Calculated properties

## titanium trialuminide (TiAl3) [I4/mmm], solute Mg atoms, rich limits from the elemental reference phases or the onset of spontaneous vacancy formation, neglecting secondary compound phases
optB86b-vdW on r²SCAN geometries results
remark: the same calculation in r2SCAN missed its lab check; this route is in doubt
activation energy for Al-vacancy-mediated diffusion at equilibrium under Ti-rich conditions, referenced to the most stable site: 2.62 eV
Q (V_Al mechanism, equilibrium, Al-rich, from the most stable site): 3.74 eV